Calculated properties

Formula	Symmetry	System	Functional	Remark	Result
θ-aluminium oxide	C2/m	magnesium dopant on an aluminum site, Al site with O coordination number 6 and average bond distance 1.93 Å, supercell moment 1 μB for charge 0, 0 μB for charge -1	r²SCAN	depends on the cell's size; such energies were too low in their lab check	vertical emission energy for recombination of a conduction band electron with the defect in charge state 0 4.93 eV; vertical optical transition energy for hole ionization at q = 0 0.64 eV
hafnium zirconate	Pc	gold dopant on a hafnium site, M_tot = 1 μ_B at q = 0, M_tot = 0 μ_B at q = -1	r²SCAN	such energies were too low in their lab check	vertical emission energy for recombination of a conduction band electron with the defect in charge state 0 2.51 eV
monoclinic hafnium dioxide	-	silicon dopant on a hafnium site paired with a niobium dopant on a hafnium site, M_tot = 0 μ_B at q = +1, M_tot = 1 μ_B at q = 0	r²SCAN	such energies were too low in their lab check	vertical emission energy for recombination of a conduction band electron with the defect in charge state +1 0.36 eV; vertical photoionization energy for electron emission from charge state 0 1.99 eV
gallium monophosphide	-	platinum dopant on a gallium site, M_tot = 2 μ_B at q = +1, M_tot = 3 μ_B at q = 0	HSE	the spin is unsure; such energies were too low in their lab check	vertical emission energy for recombination of a conduction band electron with the defect in charge state +1 1.82 eV; vertical photoionization energy for electron emission from charge state 0 2.09 eV; vertical photoluminescence energy for hole capture at charge 0 0.17 eV; vertical optical transition energy for hole ionization at q = +1 0.44 eV
monoclinic ZrO2	P21/c	Pt on Zr's site, net spin 1 μB at charge -1 and 0 μB at charge -2, in a metastable form at charge -2	HISS	one charge is never the lowest (negative U); such values missed their lab check	vertical emission energy for recombination of a conduction band electron with the defect in charge state -1 0.43 eV; vertical photoionization energy for electron emission from charge state -2 3.03 eV
anatase TiO2	I41/amd	Sc on Ti's site, net spin 0 μB at charge +1 and 1 μB at charge 0	r²SCAN	the same atoms are lower as another defect; the spin is unsure; may be a broken-symmetry spin state; such energies were too low in their lab check	vertical emission energy for recombination of a conduction band electron with the defect in charge state +1 1.51 eV
beta-Ga2O3	C2/m	Se on O's site, on the O site with 3 Ga neighbours at a mean 1.91 Å, net spin 1 μB at charge +1 and 0 μB at charge 0	DD-r2SCAN	one charge is never the lowest (negative U); such values missed their lab check	vertical emission energy for recombination of a conduction band electron with the defect in charge state +1 2.34 eV; vertical photoionization energy for electron emission from charge state 0 4.45 eV
c-indium sesquioxide	-	oxygen vacancy defect paired with a titanium dopant on an indium site, at the In site with 6 O neighbors (average distance 2.19 Å), spin moment 1 μB in the +2 charge state and 0 μB in the +1 charge state, with the +1 charge state in a metastable structure	HSE	a lower state was found; one charge is never the lowest (negative U); the pair isn't bound at some charges; the host also self-traps holes; such energies were too low in their lab check	vertical photoluminescence energy for hole capture at charge +1 1.98 eV
4H-SiC	P63mc	vanadium (V, which isn't a vacancy) on Si's site next to interstitial H, on the quasi-cubic site of Si, net spin 1 μB at charge -1 and 2 μB at charge -2	HSE	such energies were too low in their lab check	vertical emission energy for recombination of a conduction band electron with the defect in charge state -1 0.30 eV; vertical photoionization energy for electron emission from charge state -2 1.01 eV; vertical photoluminescence energy for hole capture at charge -2 2.13 eV; vertical optical transition energy for hole ionization at q = -1 2.84 eV
boron nitride	F-43m	manganese dopant on a boron site, total magnetic moment 1 μB for q = +1 and 2 μB for q = 0, metastable configuration at q = 0	HISS	a lower electronic state was found; such values missed their lab check	vertical emission energy for recombination of a conduction band electron with the defect in charge state +1 3.54 eV; vertical photoionization energy for electron emission from charge state 0 4.90 eV; vertical photoluminescence energy for hole capture at charge 0 1.75 eV; vertical optical transition energy for hole ionization at q = +1 3.12 eV
hexagonal La2O3	P-3m1	Ti on La's site, net spin 1 μB at charge +2 and 0 μB at charge +1	HISS	such values missed their lab check	vertical emission energy for recombination of a conduction band electron with the defect in charge state +2 3.54 eV
α-quartz SiO2	P3221	Mg on Si's site next to P on Si's site, net spin 0 μB at charge +1 and 1 μB at charge 0, in a metastable form at charge 0	HSE	it has rearranged away from the named sites; a lower electronic state was found; such energies were too low in their lab check	vertical emission energy for recombination of a conduction band electron with the defect in charge state +1 1.06 eV; vertical optical transition energy for hole ionization at q = +1 6.76 eV
wurtzite GaN	P63mc	Fe on Ga's site next to a vacancy of N, net spin 5 μB at charge +3 and 4 μB at charge +2, in a metastable form at charge +2	r²SCAN	one charge would lose its carrier to a band; such energies were too low in their lab check	vertical emission energy for recombination of a conduction band electron with the defect in charge state +3 1.68 eV; vertical optical transition energy for hole ionization at q = +3 0.69 eV
cubic diamond (carbon)	-	sodium on a lattice site, total magnetic moment 0 μB for q = +1 and 1 μB for q = 0, metastable configuration at q = 0	HISS	the spin is unsure; may be a broken-symmetry spin state; such values missed their lab check	vertical emission energy for recombination of a conduction band electron with the defect in charge state +1 3.62 eV; vertical photoionization energy for electron emission from charge state 0 4.19 eV; vertical photoluminescence energy for hole capture at charge 0 1.83 eV; vertical optical transition energy for hole ionization at q = +1 2.39 eV
hafnium(IV) silicate	I4_1/amd	boron dopant on a silicon site, M_tot = 2 μ_B at q = +1, M_tot = 1 μ_B at q = 0	DD-r2SCAN	the same atoms are lower as another defect; such values missed their lab check	vertical emission energy for recombination of a conduction band electron with the defect in charge state +1 5.56 eV; vertical optical transition energy for hole ionization at q = +1 3.03 eV
bixbyite scandium(III) oxide	-	nitrogen dopant on an oxygen site, M_tot = 1 μ_B at q = 0, M_tot = 0 μ_B at q = -1	r²SCAN	such energies were too low in their lab check	vertical emission energy for recombination of a conduction band electron with the defect in charge state 0 1.89 eV; vertical photoionization energy for electron emission from charge state -1 3.96 eV; vertical photoluminescence energy for hole capture at charge -1 0.47 eV; vertical optical transition energy for hole ionization at q = 0 2.54 eV
beta-trisilicon tetranitride	-	hafnium dopant on a silicon site paired with a carbon dopant on a silicon site, total magnetic moment 1 μB for q = +1 and 0 μB for q = 0, metastable configuration at q = +1	HISS	such values missed their lab check	vertical emission energy for recombination of a conduction band electron with the defect in charge state +1 4.91 eV; vertical optical transition energy for hole ionization at q = +1 1.72 eV
rhombohedral LaAlO3	R-3c	vacancy of Al, net spin 1 μB at charge -2 and 0 μB at charge -3	DD-r2SCAN	one charge is never the lowest (negative U); such values missed their lab check	vertical emission energy for recombination of a conduction band electron with the defect in charge state -2 3.38 eV; vertical photoionization energy for electron emission from charge state -3 5.90 eV; vertical photoluminescence energy for hole capture at charge -3 0.35 eV; vertical optical transition energy for hole ionization at q = -2 2.86 eV
tetragonal germanium oxide	-	osmium dopant on a germanium site, M_tot = 3 μ_B at q = +1, M_tot = 2 μ_B at q = 0	r²SCAN	the spin is unsure; such energies were too low in their lab check	vertical emission energy for recombination of a conduction band electron with the defect in charge state +1 0.88 eV; vertical photoionization energy for electron emission from charge state 0 2.20 eV; vertical photoluminescence energy for hole capture at charge 0 0.30 eV; vertical optical transition energy for hole ionization at q = +1 1.63 eV
aluminium nitride	-	aluminum vacancy defect paired with a calcium dopant on an aluminum site, M_tot = 1 μ_B at q = +1, M_tot = 0 μ_B at q = 0	HISS	the same atoms are lower as another defect; such values missed their lab check	vertical emission energy for recombination of a conduction band electron with the defect in charge state +1 3.79 eV; vertical photoionization energy for electron emission from charge state 0 5.62 eV; vertical photoluminescence energy for hole capture at charge 0 1.00 eV; vertical optical transition energy for hole ionization at q = +1 2.83 eV
indium monophosphide	-	nickel dopant on an indium site, M_tot = 3 μ_B at q = 0, M_tot = 2 μ_B at q = -1	r²SCAN	such energies were too low in their lab check	vertical emission energy for recombination of a conduction band electron with the defect in charge state 0 0.51 eV; vertical photoionization energy for electron emission from charge state -1 0.78 eV; vertical photoluminescence energy for hole capture at charge -1 0.25 eV; vertical optical transition energy for hole ionization at q = 0 0.52 eV
elemental silicon	-	germanium on a lattice site paired with gold on a lattice site, M_tot = 2 μ_B at q = +1, M_tot = 3 μ_B at q = 0	r²SCAN	the spin is unsure; such energies were too low in their lab check	vertical emission energy for recombination of a conduction band electron with the defect in charge state +1 0.60 eV; vertical photoionization energy for electron emission from charge state 0 0.70 eV; vertical photoluminescence energy for hole capture at charge 0 0.08 eV; vertical optical transition energy for hole ionization at q = +1 0.18 eV